Calculated properties

MgBeB4C4 [Cm], (0 1 0) surface; DFT-r2SCAN; surface energy: 2.31 J/m2
TlAgHg2Si2O2F12 [P1], (1 1 2) surface; DFT-r2SCAN (remark: may be polar); surface energy: 0.43 J/m2
Hf3CdB4 [P-6m2], (0001) surface; DFT-r2SCAN; surface energy: 1.63 J/m2
TaReOsAl [F-43m], (1 1 0) surface; DFT-r2SCAN; surface energy: 2.92 J/m2
Cu6WO6F6 [R-3], (11-23) surface; DFT-r2SCAN; surface energy: 0.57 J/m2
ScAgSn [F-43m], (1 0 0) surface; DFT-r2SCAN; surface energy: 1.17 J/m2
Ti4Mo2Fe7 [R-3m], (0001) surface; DFT-r2SCAN; surface energy: 2.62 J/m2
La2ZnO2 [I4/mmm], (1 0 2) surface; DFT-r2SCAN; surface energy: 0.54 J/m2
Ag2BiIO6 [C2/m], (1 0 0) surface; r2SCAN+rVV10; surface energy: 0.86 J/m2
NiPd2Ag [P4/mmm], (100) surface; DFT-r2SCAN; surface energy: 1.55 J/m2
Tl2Re3Cl18 [P1], (0 0 1) surface; r2SCAN+rVV10; surface energy: 0.11 J/m2
SiBI7 [R3], (11-23) surface; DFT-r2SCAN; surface energy: 0.03 J/m2
TiW2Co [Fm-3m], (2 2 1) surface; DFT-PBEsol; surface energy: 2.75 J/m2
Zr2Nb6Fe11 [P-6m2], (20-21) surface; DFT-r2SCAN; surface energy: 2.55 J/m2
CaPd4Ga3 [P63/mmc], (11-20) surface; DFT-r2SCAN; surface energy: 1.09 J/m2
Mn8CuAl3B8 [P2/m], (0 0 1) surface; DFT-r2SCAN; surface energy: 1.80 J/m2
O-form P2O5, (1 0 1) surface; r2SCAN+rVV10 (remark: may be polar); surface energy: 1.13 J/m2
Li6Mn2ON2S [Pc], (0 1 0) surface; DFT-r2SCAN; surface energy: 0.98 J/m2
Li3YCo2Zr2N6 [Cm], (0 1 0) surface; DFT-r2SCAN; surface energy: 1.61 J/m2
ZrNi4Ag [F-43m], (311) surface, no spin; DFT-r2SCAN; surface energy: 2.34 J/m2
TaVS6 [Pm], (1 0 1) surface; DFT-r2SCAN; surface energy: 0.06 J/m2
YScVFe3 [P63mc], (10-10) surface; DFT-r2SCAN; surface energy: 1.52 J/m2
BaSbTe3 [P21/c], (2 1 -1) surface; DFT-r2SCAN; surface energy: 0.26 J/m2
Mn2Fe5 [P-1], (010) surface; DFT-r2SCAN; surface energy: 2.12 J/m2
Ga2V4S7 [C2/m], (001) surface; DFT-r2SCAN; surface energy: 0.03 J/m2
NbMn2 [Fd-3m], (1 1 0) surface; r2SCAN+rVV10; surface energy: 2.54 J/m2
LiCuTe [F-43m], (3 3 1) surface; r2SCAN+rVV10; surface energy: 0.72 J/m2
AgCu7Ir8Re8S32 [I-42m], (1 1 0) surface; DFT-r2SCAN (remark: may be polar); surface energy: 1.10 J/m2
trigonal Cs3Sb2Br9, (01-11) surface; DFT-r2SCAN; surface energy: 0.10 J/m2
CdC2Br2 [R-3m], (0001) surface; r2SCAN+D4; surface energy: 0.08 J/m2
Nb7S8 [P3m1], (10-11) surface; DFT-r2SCAN; surface energy: 0.87 J/m2
Be23Si5N22 [Pm], (1 0 -1) surface; DFT-r2SCAN (remark: may be polar); surface energy: 2.08 J/m2